When the reaction Ti(N(CH3)2)2Cl2* → Ti(N(CH3)2)Cl2* + N(CH3)2* on Si-terminated C54-TiSi2(111) precovered with 17.6 Si per nm² (periodic surface cell of 1.36 square nanometres) is calculated with rev-vdW-DF2 (remark: this method missed its lab check on clean surfaces' barriers; the layer has a lower arrangement that the search missed; the saddle has no imaginary mode on a rigid slab; counts from the reactant's rearranged layer; the search may have missed a lower arrangement of the layer; DFT didn't follow the whole path; it binds differently on the clean surface), the energy of the transition state less that on the clean surface, both relative to the gas is 0.67 eV.
When the dissociation of adsorbed NH3 into adsorbed NH2 and H on Rh(111) with 1.3 preadsorbed Cp ligands per nm² (periodic surface cell of 1.57 square nanometres) is calculated with rev-vdW-DF2 (remark: this method missed its lab check on clean surfaces' barriers; the clean surface's cell may differ in width), the energy of the transition state less that on the clean surface, both relative to the gas is 0.11 eV.
When the reaction NH3* → NH2* + H* on Ir(111) precovered with 1.2 (MeCp) per nm² (1.61 nm² cell) is calculated with RPBE//rev-vdW-DF2 (remark: the clean surface's cell may differ in width), the energy of the transition state less that on the clean surface, both relative to the gas is 0.15 eV.
When HCl* → Cl* + H* on Cl-precovered Ru(0001) (7.9 Cl atoms/nm²) (periodic surface cell of 1.02 square nanometres) is calculated with rev-vdW-DF2 (remark: this method missed its lab check on clean surfaces' barriers; it binds differently on the clean surface; the clean surface's value is doubtful), the energy of the transition state less that on the clean surface, both relative to the gas is 0.53 eV.
When the reaction MoO2Br2* + Si* → MoO2Br* + SiBr* on Mo(110) precovered with 10.7 Si per nm² (1.12 nm² cell) is calculated with RPBE//rev-vdW-DF2 (remark: the surface itself rearranges; only an estimate, as no saddle converged), the energy of the transition state less that on the clean surface, both relative to the gas is 2.97 eV.
When the reaction Al(acac)* → Al* + acac* on Al-terminated θ-CuAl2(001) precovered with 10.9 O per nm² (1.46 nm² cell, acac: acetylacetonate) is calculated with RPBE//rev-vdW-DF2 (remark: the layer has a lower arrangement that the search missed; the saddle has no imaginary mode on a rigid slab; the surface itself rearranges; counts from the reactant's rearranged layer; the top may be too high, as its layer is in a higher form than the reactant's; may include a further rebuilding of the surface; the barrier may be too low, as DFT didn't follow the whole path), the energy of the transition state less that on the clean surface, both relative to the gas is 0.72 eV.
When the reaction AlH3(N(CH3)3)* → AlH3* + N(CH3)3* on Al/Ni-terminated NiAl(110) precovered with 1.8 (Cp) per nm² (periodic surface cell of 1.64 square nanometres) is calculated with rev-vdW-DF2 (remark: this method missed its lab check on clean surfaces' barriers; only an estimate, as no saddle converged; the clean surface's cell may differ in width; the clean surface's value is doubtful), the energy of the transition state less that on the clean surface, both relative to the gas is 0.13 eV.
We ran RPBE//rev-vdW-DF2 on the reaction Mo(PF3)6* → Mo(PF3)5* + PF3* on Si-terminated tetragonal MoSi2(112) precovered with 15.7 Si per nm² (periodic surface cell of 1.65 square nanometres) (remark: the surface itself rearranges; the layer rearranges into a lower form than its reference; the search may have missed a lower arrangement of the layer; the layer is metastable; the clean surface's cell may differ in width) and found that its energy of the transition state less that on the clean surface, both relative to the gas is -0.73 eV.